DFT results

Calculations on an unsupported (001) nanosheet comprising 6 cationic layers of t-HfO2 (P42/nmc) (orientation given for a 3.6 × 3.6 × 5.2 Å bulk cell, each surface carrying 4 adsorbed H2O per 25 Å²) with HSE06 on r2SCAN+rVV10 geometries (remark: not checked against measurements; the film left that phase as it relaxed, and what it became depends on the search; some molecules are loosely bound and turn easily; sensitive to the arrangement of H) yield a vacuum-level difference ΔE_vac between the two sides (absolute value) of 1.29 eV.
Calculations on the reactant complex (RC) for the insertion reaction RhCl(PF3)2 + SiF2 → Rh(SiClF2)(PF3)2 in the gas phase (spin singlet) with PBE0-D3(BJ)//ωB97X-D3(BJ) (remark: not checked against measurements) yield a ΔH(298 K) relative to separated reactants of -162.6 kJ/mol.
With LAK on r2SCAN geometries, we obtain for an O atom (neighbours Ga at 1.86 Å (which has 4 O), Zn at 1.90 Å (4 O), In at 2.10 Å (4 O); 2.7 Å from the defect) at an O vacancy (charge +1; the missing O was bonded to 2 In and 1 Zn; nearest metals Zn at 1.9 Å, In at 2.2 Å, In at 2.5 Å, Zn at 2.8 Å and Zn at 3.1 Å) in non-crystalline InGaZnO4 formed by cooling at 270 kelvin per picosecond (remark: a learned potential made the glass; this form is never the stable one in HSE06) a s contribution to the local spin moment in the PAW sphere of 0.007 electrons and a np↑ − np↓ within the atomic PAW sphere of 0.058 electrons.
Calculations on an In atom (bonded to 5 O; to 6 O without the defect; 2.56 Å from the defect) at an O vacancy (charge +2; the missing O was bonded to 2 In, 1 Ga and 1 Zn; nearest metals Zn at 1.8 Å, Ga at 2.5 Å, In at 2.6 Å, In at 2.7 Å and Zn at 3.5 Å) in amorphous phase of In-Ga-Zn-O with 4:2:3 cation stoichiometry with r²SCAN (remark: not checked against measurements; a learned potential made the glass; the structure isn't a minimum in HSE06; without the cell's charged background, about 0.2 eV higher per unit of positive charge; with the core hole its sign may differ) yield an initial-state ΔBE(In 1s) vs. the In mean in the defect-free film of 0.17 eV and an initial-state contribution to the In 1s binding energy shift, referenced to the same atom with no defect present of -0.19 eV.
With transition-state theory on rev-vdW-DF2//r2SCAN+rVV10, we obtain for the reaction Ru(acac)2(CO)2 → Ru(acac)2(CO)* + CO (Ru(acac)2(CO)2 = bis(acetylacetonato)dicarbonylruthenium) at a full inhibitor layer of acetic acid (bound by AcOH + OH* → C2H3O2* + H2O; 3.4 per nm²), less one molecule per cell, on amorphous SiO2 surface bearing 4.1 OH groups per nm² (1.45 nm² slab cell, gas phase at 10 Pa) (remark: not checked against measurements; one patch of a glass that a learned potential made; the slab has a lower form; with estimated vibrations) a log10(net TOF / s⁻¹) at 150 °C, without competing reactions of -20.3, a log10(net TOF / s⁻¹) at 250 °C, without competing reactions of -17.2 and a log10(net TOF / s⁻¹) at 350 °C, without competing reactions of -15.0.
Calculations on an As-for-Al substitution in alpha-aluminum(III) oxide (R-3c) (charge -1, spin 1/2, about C3 symmetry, nucleus: As with 3 O at 1.98 Å, part of the defect and with the most spin) with HSE06 yield a ⁷⁵As nuclear quadrupole coupling constant of -384 MHz, a η_EFG of 0.00, an atomic spin population (Voronoi partitioning) of 0.648 electrons, an atomic s spin population ρs (PAW sphere) of -0.004 electrons, a Np↑ − Np↓ in the atom's PAW sphere of 0.448 electrons and a d-projected spin magnetization within the atom's PAW sphere of 0.009 electrons.
With RPBE on rescaled r2SCAN geometries, we obtain for a free-standing (100) nanofilm (thickness 0.5 nm) of copper dialuminide (I4/mcm) (5 atomic planes, both surfaces truncated at the Al plane 1.09 Å above the next Al plane, current in the [010] direction at 300 K) (remark: not checked against measurements) a conductance per unit width in the ballistic limit of 8.30 G₀/nm, a ballistic conductance per unit cross-sectional area of 1.26 ×10¹⁵ S/m², a ballistic conductance per unit area normalised by its bulk value of 1.34 and an electrical conductivity normalized to the bulk value for the same constant relaxation time of 1.13.
With B3LYP-D4/C-PCM, we obtain for aqueous Si(OH)2-NH in the ring Si(OH)2NH(SiH2NH) (prior to attack on the bond marked by the dash) an interatomic distance r(Si-N) for the bond to the departing group of 1.721 angstrom.
With r2SCAN+rVV10, we obtain for H2 on OH-terminated hexagonal La2O3(0001) with 10.0 OH per square nanometre (molecular adsorption, coverage 0.83 nm⁻²) (remark: one of several forms of this termination; the surface is metastable, as it has a lower form) an adsorption-induced deformation energy of the surface of 0.00 eV, a molecular deformation energy on adsorption of 0.00 eV, an adsorbate-surface interaction energy E_int at the adsorbed geometry of -0.13 eV, a nonlocal correlation contribution to the adsorption energy (dispersion) of -0.06 eV, a ΔE_ZPE on adsorption of 0.09 eV and a maximum harmonic frequency of the adsorbate of 4295 cm-1.
With HSE06, we obtain for polar orthorhombic (Pca21) Hf0.5Zr0.5O2 with Y on 6.25% of the cation sites, Sc on 6.25% of the cation sites and compensating vacancies on 3.12% of the O sites (stress-free, one quasi-random Hf14Zr14Y2Sc2O62 cell, single domain, axis 1 the long one and 3 along the polarization as counted from fluorite) (remark: not checked against measurements; the polar phase is strongly distorted) a d31 of 18.9 pm/V, a d32 of -9.3 pm/V, a d15 of 4.6 pm/V and a d24 of 12.3 pm/V.
Calculations on gaseous AlH3(C2H4) (name: (ethylene)trihydridoaluminium) with ωB97M-V//ωB97X-D3(BJ) yield a H 1s character of the vertically ionized orbital of 68 %, an Al 3p character of the vertically ionized orbital of 25 % and an RMS radius of the orbital vacated by vertical ionization of 1.8 angstrom.
With ωB97M-V/SMD//B3LYP-D4 with no outer waters, we obtain for aqueous [RuF2(OH)4]²⁻ (octahedral, triplet) a q_IAO(Ru) of 1.73 e, an average intrinsic atomic orbital (IAO) charge per F ligand of -0.72 e, an average IAO charge per hydroxide ligand of -0.57 e, a highest IAO charge on any H atom of 0.381 e and a spin density condensed to the ruthenium atom of 1.67.
Calculations on tetrakis(dimethylamido)hafnium adsorbed on a full inhibitor layer of 1,3-diisopropylimidazol-2-ylidene (bound by IiPr → C9H15N2* + ½ H2; 1.3 per nm²), less one molecule per cell, on bare W(110) slab (1.48 nm² slab cell, gas phase at 10 Pa) with transition-state theory on rev-vdW-DF2//r2SCAN+rVV10 (remark: not checked against measurements; its electronic state is in doubt; with estimated vibrations) yield a log10(θ) at adsorption-desorption equilibrium for the intact molecule, 250 °C, reactions ignored of 0.0.
With r²SCAN, we obtain for interstitial Fe in GeSi3 (P-4m2) (an ordered alloy) (remark: a lower state may be missing) a no. of unpaired electrons for defect charge +1 of 3, a no. of unpaired electrons for defect charge 0 of 2, a local magnetic moment on the Fe atom in charge state +1, within its PAW sphere of 2.55 μB and a local magnetic moment on the Fe atom in charge state 0, within its PAW sphere of 2.05 μB.
With LC-ωPBE-D3(BJ)/SMD//B3LYP-D4, we obtain for the aqueous-phase reaction between HCl and In(OH)2(PH2)(H2O) forming PH3 and InCl(OH)2(H2O) (1 molar in pure water, molecules treated as undissociated, explicit solvent omitted) (remark: checked against only a few measurements) a ΔG_rxn at 25 °C of -66.9 kJ/mol.
With harmonic transition-state theory on optB88-vdW//rev-vdW-DF2, we obtain for *Al(CH3)Br → *Al(CH3) + *Br over Mo(110) (remark: the same calculation in rev-vdW-DF2 missed its lab check on barriers) a common logarithm of the rate constant of the back reaction in s⁻¹ per site, at 300 °C and unit coverages of 9.5.